Hg₄As₃P₅ in P1 by hybrid DFT (HSE06) => calculated band gap 1.38 eV
Au6Sn7Si3P12 in Cmm2 by hybrid DFT (HSE06) => calculated band gap 0.56 eV
Ba₂PI in R3m by r2SCAN+rVV10 => density 4.50 g/cm³, cohesive energy 4.05 eV/atom [observed: Ba2PI (anti-α-NaFeO2 type, R-3m): density = 4.48 g/cm³]
Ag2CdGeTe4 in I-42m by DFT (r2SCAN) => shear modulus 14 GPa, Young's modulus 38 GPa